rhombohedral W2NbB6 in No. 166 | RPA@r²SCAN | ΔE_mix vs. P6/mmm NbB2 and P6/mmm WB2: -14.86 meV/atom
rhombohedral WNb2B6 in No. 166 | RPA@r²SCAN | ΔE_mix vs. P6/mmm NbB2 and P6/mmm WB2: -0.742 meV/atom